First-principles data

With r2SCAN+rVV10, we obtain for the (110) surface of TiVCN (P4/mmm, No. 123) (film 4.1 angstroms in thickness) (remark: doubtful: it includes the strain energy of another functional's geometry) a surface energy of 1.8 J/m².
Calculations on the (112̄0) surface of ZrNbCN (P3m1, No. 156) (film 4.7 angstroms in thickness) with PBE yield a work function of 3.0 eV.
With RPBE, we obtain for the (100) surface of LaCuOSe (P4/nmm, No. 129) (film 8.0 angstroms in thickness) an electron affinity of 1.8 eV.
Calculations on the (100) surface of orthorhombic LaLuO₃ (film 6.0 angstroms in thickness) with PBE+D3(BJ) yield an ionization potential of 5.1 eV.
With RPBE, we obtain for the (110) surface of zinc-blende GaP (film 5.8 angstroms in thickness) a surface energy of 0.7 J/m². As measured, the (110) surface of GaP (F-43m) has a surface energy of 1.9 J/m² (zinc-blende, (110) face).
With RPBE, we obtain for Au substituting for Ni in α-NiS (P63/mmc) (8.33% Au) a density of states within about 0.4 eV of the Fermi level of 0.813 states/eV per atom.
Calculations on a (110) film of BSb (about 8 Å thick, with N for the outermost Sb) with PBE yield a mean distance to the nearest neighbour of 1.732 Å, a height between the outermost atoms of 5.352 Å and a distance from a replaced site to the nearest atom of the rest of the film of 1.385 Å.
Calculations on ordered Ge₀.₅Si₀.₅O₂ (C222₁, No. 20) with r2SCAN yield a calculated smallest direct gap of 4.916 eV.